{"compound": "AlAsGeSe", "space_group": "P3m1", "method": "optB88-vdW", "elastic constant C13 [GPa]": 14.43, "elastic constant C33 [GPa]": 30.30, "elastic constant C44 [GPa]": 10.26, "Poisson's ratio (Hill average)": 0.245}